Computed values

At the detailed balance with unit sticking on rev-vdW-DF2 level, RhCp(CO)2 adsorbed on Rh(100) (remark: this method missed its lab check on binding energies; an adsorbate's ring lies on the surface, and has nearly left its metal) shows a lg(k_des/s⁻¹) at T = 200 °C of -25.5, a lg(k_des/s⁻¹) at T = 300 °C of -17.8 and a lg(k_des/s⁻¹) at T = 400 °C of -12.4.
According to transition-state theory on HSE06-D3(BJ) on r2SCAN+rVV10 geometries, a single Ne atom on free-standing single-layer 1H-MoSe2 with a monovacancy in the upper Se plane (remark: not checked against measurements; bonds of the sheet break open; new bonds form within the sheet; rough, by a factor of ten or more; no tunnelling) has a log10 of the number of permeation-barrier crossings per pore per second from feed gas at 1 bar and 25 °C of -93.5 and a log10 of the number of permeation-barrier crossings per pore per second from feed gas at 1 bar and 400 °C of -37.9.
According to binary-encounter-Bethe (BEB) theory on G0W0 levels//ωB97X-D3(BJ), gaseous Co(OH)2 (name: dihydroxocobalt) (remark: not checked against measurements) has a total electron ionization cross section at 70 eV of 7.59 Å², a total electron ionization cross section at 100 eV of 7.87 Å², a total electron ionization cross section at 200 eV of 7.05 Å², a total electron ionization cross section at 500 eV of 4.67 Å² and a total electron ionization cross section at 1000 eV of 3.00 Å².
According to r2SCAN meta-GGA, cubic AlN (F-43m) ([100] tensile deformation with full transverse and shear relaxation) (remark: past the first instability in r2SCAN) has a strain perpendicular to both the pulling direction and [010] at 37.5% axial extension of -4.1 %, a strain perpendicular to both the pulling direction and [010] at 40% axial extension of -3.9 %, a strain perpendicular to both the pulling direction and [010] at 42.5% axial extension of -3.8 %, a strain perpendicular to both the pulling direction and [010] at 45% axial extension of -3.6 %, a strain perpendicular to both the pulling direction and [010] at 47.5% axial extension of -3.4 % and a strain perpendicular to both the pulling direction and [010] at 50% axial extension of -3.3 %.
At the transition-state theory with Eckart tunneling on ωB97M-V//ωB97X-D3(BJ) level, the protonolysis reaction Al(C2H5)3 + CH3C(O)OH → Al(CH3C(O)O)(C2H5)2 + C2H6 in the gas phase (remark: this method missed its lab check on rates; in ωB97M-V at 300 °C it's limited by collisions, so only an upper bound; overstated, as the saddle lies below the reactants) shows a base-10 logarithm of the limiting high-pressure rate constant k∞ in cm³ molecule⁻¹ s⁻¹ at 100 °C of -9.5, a base-10 logarithm of the limiting high-pressure rate constant k∞ in cm³ molecule⁻¹ s⁻¹ at 200 °C of -9.4, a base-10 logarithm of the limiting high-pressure rate constant k∞ in cm³ molecule⁻¹ s⁻¹ at 300 °C of -9.4 and a base-10 logarithm of the limiting high-pressure rate constant k∞ in cm³ molecule⁻¹ s⁻¹ at 400 °C of -9.5.
At the DFT-LDA level, the tetragonal polymorph of Hf0.5Zr0.5O2 (P42/nmc) with 6.25% of its cation sites taken by Ge and 6.25% by Ti (unstressed, disorder represented by a single Hf14Zr14Ge2Ti2O64 quasirandom cell) (remark: not checked against measurements) shows a shortest edge length of the pseudo-cubic unit cell of 4.988 Å, an intermediate edge length of the pseudocubic cell of 5.001 Å and a longest cell edge in the pseudocubic setting of 5.137 Å.
At the r2SCAN+rVV10 level, an O-vacancy defect near the Hf0.5Zr0.5O2(100) (orthorhombic)/Al2O3 (amorphous) interface (5.9 Å into the orthorhombic Hf0.5Zr0.5O2 from interface 1, total charge 0, reaction: among the atoms of the O vacancy + H2, a step that breaks Zr-H and Hf-H and forms Hf-H) (remark: one path at one site in one model; the start was held apart, and is no minimum; not checked against measurements) shows an energy of the final state relative to the initial state of -0.84 eV.
At the BEEF-vdW on rev-vdW-DF2 geometries level, an ordered monolayer of the alcohol C4H10O (R-OH → RO* + H*, R = butyl, H* on a surface anion) on clean wz-ZnO(10-10) surface (remark: this kind of calculation missed its lab check; at one density or more, protons moved, so the layer isn't quite the equation's product) shows an optimal packing density among 2.98, 3.98 and 4.47 (lowest energy per molecule) of 3.98 molecules/nm².
At the r2SCAN meta-GGA level, Ge:Pb (Fd-3m, [Pb] = 3.4×10²⁰ cm⁻³, 0.781% of Ge sites) (periodic charge-neutral doping, pristine r2SCAN lattice constants) (remark: not checked against measurements) shows a calculated change in Eg due only to the lattice strain from the dopants of -0.018 eV.
At the r2SCAN meta-GGA level, the O-S interstitial pair in tetragonal Al2Cu (I4/mcm) (θ phase, 96-site supercell, O–S distance 4.91 Å, no common host neighbours, O coordinated by 4 Al and S by 4 Al) (remark: leaves out electrons at density maxima between the atoms) shows a net Bader charge of oxygen of -1.83 e and a net Bader charge of sulfur of -1.82 e.
At the r2SCAN meta-GGA level, an In atom (bonded to 4 O and 1 H; to 5 O without the defect; 2.12 Å from the defect) at an O vacancy holding one H (charge +1; as H on metal; the missing O was bonded to 3 In; nearest metals In at 2.1 Å, In at 2.2 Å, In at 2.2 Å, In at 3.0 Å and In at 3.5 Å) in a-InGaZnO (In:Ga:Zn = 4:1:1) (remark: such values missed their lab check, which had only other elements; a learned potential made the glass) shows a QCC C_Q for In-115 of 395 MHz and an electric-field-gradient (EFG) asymmetry η of 0.16.
According to r2SCAN+rVV10, isolated Ca atom on substrate-free 1H-MoSe2 single layer with a through-thickness Se divacancy, one Se atom missing from each face at the same lateral site (saddle-point geometry for through-sheet diffusion) has an atom-to-midplane distance of the sheet of 0.00 Å, a QB(Ca) of 1.22 e, a Hirshfeld moment on Ca of 0.00 μB, a total spin moment M_tot of 0.0 μB, a minimum Ca–Mo separation of 2.58 Å and a minimum Ca–Se separation of 3.15 Å.
At the dielectric-dependent r2SCAN hybrid on r2SCAN geometries level, interstitial Cu at the Ga-core 90° Lomer dislocation in cubic GaAs (F-43m) (Burgers vector 1/2⟨110⟩, line along ⟨110⟩, glide plane (001), core structure: 5/7 ring, one defect per 16.0 Å of line) (remark: the same calculation in r2SCAN missed its lab check in Si; includes the potential of a charged line, which depends on the cell; the crystal between the cell's cores is strongly sheared) shows a binding energy to the dislocation in charge state +1 (positive = attractive) of 0.89 eV.
At the HSE06 ΔSCF on r2SCAN+rVV10 geometries level, a C atom (bonded to 3 H and C; C-C 1.54 Å) of intact adsorbed ZnEt2 on fluorinated monoclinic HfO2(001), with 7.6 bridging F per nm² (coverage 0.95 per nm²) (remark: its lab check passed, but had no case like this; one of several forms of this termination; the surface is metastable, as it has a lower form) shows a C 1s binding energy (referenced to the vacuum level of the adsorbate-free surface, calibrated to one measured line) of 289.94 eV.
At the TASK on r2SCAN geometries level, Ga-site-doped GaAs (F-43m) with 3.4×10²⁰ Y atoms per cm³ (1.56% of that sublattice) (neutral dopants in a periodic supercell, undoped r2SCAN lattice parameters, without SOC) (remark: not checked against measurements) shows a ΔEV on doping (host-core aligned) of -0.028 eV, a Bloch character retained by the valence band edge of 99 %, an Y-projected weight of the valence-band edge of 1.4 %, a change in CBM energy due to doping, with the host atom cores as reference of 0.012 eV, a Bloch character retained by the conduction band edge of 95 % and a projection of the CBM state onto Y of 0.0 %.
At the r2SCAN+rVV10 level, an isolated (01-11)-oriented La2O3 film with 6 cation layers, taken from the hexagonal P-3m1 structure (hkl for a 3.9 × 3.9 × 6.1 Å cell, ε_biax = +2%, bare) (remark: not checked against measurements; the k-mesh can miss a band edge) shows an average bulk-based EA of the two surfaces of 0.92 eV.